Computed values

## chlorine at a Σ3 (110) twist grain boundary in body-centered cubic molybdenum, substituted for Mo, areal solute concentration 4.75 atoms/nm²
LAK + Landauer transport results
remark: the same calculation in r2SCAN missed its lab check on pure metals' clean boundaries; may not be converged
excess specific resistance relative to the clean boundary: 0.413 fΩ m²
RA: 1.20 fΩ m²
⟨R⟩, average electron reflection probability: 57.3 %
specific Landauer conductance (per unit area): 0.4752 ×10¹⁵ S/m²

## tantalum at the symmetric [1-10] tilt boundary Σ3 (112) of fcc copper, substituted for Cu, areal solute concentration 6.39 atoms/nm²
LAK + Landauer transport results
remark: the same calculation in r2SCAN missed its lab check on pure metals' clean boundaries; the solute changed the boundary's structure; may not be converged
excess specific resistance relative to the clean boundary: 0.509 fΩ m²
RA: 0.618 fΩ m²
⟨R⟩, average electron reflection probability: 41.0 %
specific Landauer conductance (per unit area): 0.6636 ×10¹⁵ S/m²